Calculated properties

| compound | system | method | remark | result |
|---|---|---|---|---|
| an isolated pair of neutral Mg and Re atoms | lowest electronic state found, head-on collision, by centre-of-mass energy | scalar-relativistic ωB97M-V | not checked against measurements; lacks spin-orbit coupling, which matters here | distance of closest approach (at 1 eV) 2.347 Å; distance of closest approach (at 3 eV) 2.010 Å; distance of closest approach (at 10 eV) 1.621 Å; distance of closest approach (at 30 eV) 1.315 Å; distance of closest approach (at 100 eV) 1.022 Å |
| isolated Sr⁰–Xe⁰ atom pair | lowest state identified, atoms colliding head-on, vs. initial relative kinetic energy | scalar-relativistic PBE0 | not checked against measurements | distance of closest approach (at 1000 eV) 0.704 Å; distance of closest approach (at 3000 eV) 0.4963 Å |
| isolated Se⁰–Sr⁰ atom pair | lowest state identified, atoms colliding head-on, vs. initial relative kinetic energy | scalar-relativistic PBE0 | not checked against measurements | distance of closest approach (at 1000 eV) 0.620 Å; distance of closest approach (at 3000 eV) 0.4375 Å |
| an isolated pair of neutral Re and Pt atoms | lowest electronic state found, head-on collision, by centre-of-mass energy | scalar-relativistic ωB97M-V | not checked against measurements; lacks spin-orbit coupling, which matters here | distance of closest approach (at 1 eV) 1.892 Å; distance of closest approach (at 3 eV) 1.822 Å; distance of closest approach (at 10 eV) 1.661 Å; distance of closest approach (at 30 eV) 1.465 Å; distance of closest approach (at 100 eV) 1.227 Å; distance of closest approach (at 300 eV) 1.003 Å |